## Zr2CoAl3 [R-3m, No. 166]
DFT (r2SCAN) results
ratio of absorption cross-section to particle volume for a small sphere suspended in water at wavelengths of 400 to 700 nm: 15 μm²/μm³
ratio of absorption cross-section to particle volume for a small sphere suspended in water at wavelengths of 700 to 1350 nm: 5.1 μm²/μm³

## Y2Al3Ge [Pmm2, No. 25]
DFT (r2SCAN) results
ratio of absorption cross-section to particle volume for a small sphere suspended in water at wavelengths of 400 to 700 nm: 14 μm²/μm³
ratio of absorption cross-section to particle volume for a small sphere suspended in water at wavelengths of 700 to 1350 nm: 3.8 μm²/μm³

## Li2Mg2NiRhIn2 [P-4m2, No. 115]
DFT (r2SCAN) results
ratio of absorption cross-section to particle volume for a small sphere suspended in water at wavelengths of 400 to 700 nm: 30 μm²/μm³
ratio of absorption cross-section to particle volume for a small sphere suspended in water at wavelengths of 700 to 1350 nm: 5.1 μm²/μm³

## Ba2NiPt3Sn4 [P-4m2, No. 115]
DFT (r2SCAN) results
ratio of absorption cross-section to particle volume for a small sphere suspended in water at wavelengths of 400 to 700 nm: 28 μm²/μm³
ratio of absorption cross-section to particle volume for a small sphere suspended in water at wavelengths of 700 to 1350 nm: 5.9 μm²/μm³